Ag2TaNbO6 in C2
functional: GGA-PBEsol
CBM effective mass: 0.74 m_e

lanthanum scandium aluminum oxide (La2ScAlO6) in #12, biaxially strained by +3% in the (100) plane
functional: GGA-PBEsol
CBM effective mass: 0.89 m_e

barium calcium titanium oxide (BaCaTi2O6) in #187
functional: GGA-PBE
CBM effective mass: 0.86 m_e

scandium indium gallium oxide (Sc2InGaO6) in #146, biaxially strained by +0.5% in the (0001) plane
functional: DFT-LDA
CBM effective mass: 0.44 m_e

rhombohedral BaTiO3 in R3m, +1.6% uniaxial strain along [0001], other dimensions held
functional: GLLB-SC
CBM effective mass: 1.36 m_e
expt.: unstrained BaTiO3 (phase not stated): electron mass 10 m_e (smallest effective mass, slightly oxygen-deficient)

SnGe3O8 in #12, ε = +1% along [001], all other strain components zero
functional: RPBE
CBM effective mass: 0.23 m_e

indium gallium telluride (InGaTe2), nanosheet
functional: GGA-PBE
CBM effective mass: 0.13 m_e

GeSi7C8 in #156
functional: GFN1-xTB (tight binding)
CBM effective mass: 0.60 m_e

cubic lead hafnium oxide in #221
functional: GGA-PBEsol
CBM effective mass: 0.26 m_e

indium aluminum nitride (In2AlN3) in #164, under 8 GPa
functional: r2SCAN meta-GGA
CBM effective mass: 0.18 m_e

KLuHf2Se6 in Amm2
functional: GGA-PBE
remark: doubtful: the gap is so narrow that the bands may be inverted
CBM effective mass: 0.56 m_e

MgGaAlO4 in Imma, +3% biaxial strain in the (001) plane, other dimensions held
functional: GGA-PBEsol
CBM effective mass: 0.31 m_e

lithium lead titanium oxide (Li2PbTiO4) in #119, under 2 GPa
functional: GGA-PBE
remark: doubtful
CBM effective mass: 0.82 m_e

indium gallium aluminum nitride (InGaAlN3) in #44
functional: revPBE
remark: doubtful
CBM effective mass: 0.26 m_e

indium gallium selenide (InGaSe2), nanosheet
functional: rev-vdW-DF2
CBM effective mass: 0.16 m_e

CaPbSn2O6 in P4/mmm
functional: r2SCAN meta-GGA
CBM effective mass: 0.27 m_e

2H-YCuO2, under 3 GPa
functional: GGA-PBEsol
remark: doubtful
CBM effective mass: 0.72 m_e

CdZnSeTe in #6, biaxially strained by -1% in the (001) plane
functional: GGA-PBE
CBM effective mass: 0.07 m_e

copper aluminum gallium oxide (Cu2AlGaO4) in #164
functional: GGA-PBE
CBM effective mass: 0.49 m_e

HfSi3O8 in Fmm2
functional: GGA-PBEsol
CBM effective mass: 0.66 m_e

GaAlAsSb in #156
functional: GGA-PBEsol
remark: doubtful: the gap is so narrow that the bands may be inverted
CBM effective mass: 0.11 m_e

sodium hexafluorogallate (Na3GaF6) in #225
functional: SCAN
CBM effective mass: 0.56 m_e

SnSi5C6 in #156
functional: GGA-PBE
CBM effective mass: 0.46 m_e

HfGeSi2O8 in #44, biaxially strained by -1% in the (001) plane
functional: GGA-PBEsol
CBM effective mass: 0.38 m_e

willemite-II trisilicon tetranitride, uniaxially strained by +3% along [001]
functional: GGA-PBEsol
remark: doubtful
CBM effective mass: 0.58 m_e
expt.: Si3N4 (amorphous): electron mass 0.5 m_e (film, approximate value)

magnesium yttrium niobium oxide (Mg4YNbO8) in #82
functional: GGA-PBE
CBM effective mass: 0.56 m_e

magnesium indium hafnium oxide (MgIn2HfO6) in #164, uniaxially strained by +0.75% along [11-20]
functional: optB88-vdW
CBM effective mass: 0.31 m_e

sodium lithium oxide (NaLi7O4) in #8, biaxially strained by -0.5% in the (010) plane
functional: GGA-PBE
CBM effective mass: 0.67 m_e

SnO in Pmn21, -1% biaxial strain in the (010) plane
functional: DFT-LDA
CBM effective mass: 0.29 m_e

La2GeSiO7 in #8
functional: GGA-PBE
CBM effective mass: 0.56 m_e

3C-carborundum in #216
functional: optB88-vdW
CBM effective mass: 0.29 m_e
expt.: electron mass 0.31 m_e (zincblende)

potassium tantalum niobium oxide (K2TaNbO6) in #166
functional: GGA-PBE
CBM effective mass: 0.39 m_e